Simulation summary

Formula & Space group & Method & Result \\
\hline
Ba2MnNbO6 & I4/mmm & r2SCAN+U shifted to the HSE06 gap & calculated onset energy in excess of the band gap Eg 0.45 eV; direct absorption edge (α = 10 μm⁻¹) 4.57 eV; direct absorption coefficient at 589 nm 0.00 per μm; maximum theoretical PV efficiency for a 0.5-micrometer-thick absorber (direct absorption only) 4.7 % \\
K3SiSe3 & C2/m & r2SCAN+rVV10 shifted to the HSE06 gap & principal refractive index at 589 nm (axis inclined 50° to c) 2.07; index of refraction at 24° to the a-axis for a wavelength of 589 nm 2.16; index of refraction along b at a wavelength of 589 nm 2.16 \\